Computed values

Q: What does r2SCAN give for Ba2IrPdO6 in Fm-3m (on the lattice of Ba2IrNiO6) (remark: doubtful)?
A: The spin polarization P close to the Fermi level is -44.71 % and the maximum atom-resolved spin moment is 1.328 μB.

Q: What does PBEsol give for TiWSi₂O₈ in Imm2?
A: The spin polarization P close to the Fermi level is 11.59 % and the maximum atom-resolved spin moment is 0.323 μB.